bare monoclinic HfO2(-111), surface Hf atom (bonded to 6 O, and to F of the adsorbate; 0.9 Å below the adsorbate-free surface's top heavy atom; one of 3 alike) beside reacted SF4 (split into F3S (on Hf and O) and F (on Hf)), coverage 0.76 per nm²
functional: r²SCAN ΔSCF on r²SCAN+rVV10 geometries
remark: its lab check passed, but had no case like this; other products may be lower; less sure for a transition metal in a compound
ΔE_B(Hf 4f7/2) relative to the substrate line: 0.12 eV
initial-state contribution to the Hf 4f7/2 core-level shift relative to the substrate peak: -0.07 eV
Hf 4f7/2 XPS shift due to final-state effects, measured from the substrate's own peak: 0.19 eV